Simulation summary

compound	system	theory	remark	C-La separation in the product between the intended bonding partners [Å]
LaF3(0001)	ligand transfer F* + AlCl(CH3)2 → CH3* + AlFCl(CH3), which hands CH3 to a top La atom (originally bonded to 9 F; already with 1 CH3 in place of as many F), 1.33 nm² cell	r2SCAN+rVV10	the ligand ends on another atom	3.76